Calculated properties

Q: What does optB86b-vdW give for a parallel bilayer of GaS in AbbA AbbA stacking (under a vertical pressure of 1 GPa, sites lettered from the bottom, anions in capitals) (remark: not checked against measurements)?
A: The enthalpy (energy) relative to the AbbA BccB stacking is 106.51 meV per unit cell and the distance from the top atomic plane of the lower layer to the bottom atomic plane of the upper layer is 3.549 Å.